First-principles data

[GGA-PBE] Sr2TiTaO6 (space group P4/mmm), +0.75% shear strain between [110] and [001]: average distance from each atom to its closest neighbor = 2.147 Å, minimum first-shell coordination distance d_min of Ta = 2.002 Å, maximum distance from Ta to its first-shell neighbors = 2.005 Å
[GGA-PBEsol] PbCl2, sheet, +3% biaxial strain in its plane: average distance from each atom to its closest neighbor = 2.913 Å, separation of the outermost nuclei along the surface normal = 2.812 Å, minimum first-shell coordination distance d_min of Pb = 2.913 Å, maximum distance from Pb to its first-shell neighbors = 2.913 Å